[DD-PBE0 + transition-state theory with r2SCAN prefactors] hydrogen interstitial (H_i) in a-In-W-Zn-O with In:W:Zn = 3:1:2, 155-atom sample no. 3 (remark: a learned potential made the glass; the activation energy is too high, to judge by measurements on In-Ga-Zn oxides): log10 diffusion coefficient (cm²/s) of the defect with charge +1 at T = 100 °C = -18.3, log10 diffusion coefficient (cm²/s) of the defect with charge +1 at T = 200 °C = -14.7, log10 diffusion coefficient (cm²/s) of the defect with charge +1 at T = 300 °C = -12.3, log10 diffusion coefficient (cm²/s) of the defect with charge +1 at T = 400 °C = -10.7